First-principles data

When the intermediate in the aqueous oxidation of the Si-Si bond of Si(OH)2F-SiH3 (a cluster model of silicon) by H2O2 (3 further explicit waters, etchant at 1 mol/L, multistep oxidation; at this point: adduct) is calculated with ωB97M-V/SMD//B3LYP-D4, the Si-Si Wiberg bond order (bond to the leaving group) is 0.88, the IAO partial charge of the central Si is 1.55 e and the leaving Si atom charge (IAO) is 0.28 e.

We ran ωB97M-V/SMD//B3LYP-D4 on the first intermediate in the aqueous cleavage of the Si-Si bond of Si(OSiH3)(SiH3)2-SiH3 (a cluster model of silicon under its native oxide) by F⁻ (3 further explicit waters, etchant at 1 mol/L, associative path; at this point: adduct) and found that its Si-Si Wiberg bond order (bond to the leaving group) is 0.95, its IAO partial charge of the central Si is 0.56 e, its leaving Si atom charge (IAO) is 0.37 e and its Wiberg bond order of the new Si–F bond is 0.30.

When the intermediate in the aqueous oxidation of the Si-Si bond of SiH2(SiH3)-SiH3 (a cluster model of silicon) by H2O2 (3 further explicit waters, etchant at 1 mol/L, multistep oxidation; at this point: with the bond whole) is calculated with ωB97M-V/SMD//B3LYP-D4, the Si-Si Wiberg bond order (bond to the leaving group) is 0.93, the IAO partial charge of the central Si is 0.15 e and the leaving Si atom charge (IAO) is 0.54 e.

We ran ωB97M-V/SMD//B3LYP-D4 on the second transition state in the aqueous cleavage of the Si-Si bond of Si(OH)-Si across the dimer of a nine-atom cage cut from Si(100) and capped with H (a cluster model of silicon) by HF (3 further explicit waters, etchant at 1 mol/L, associative path; at this point: Si-Si breaks) and found that its Si-Si Wiberg bond order (bond to the leaving group) is 0.20, its IAO partial charge of the central Si is 1.04 e and its leaving Si atom charge (IAO) is -0.40 e.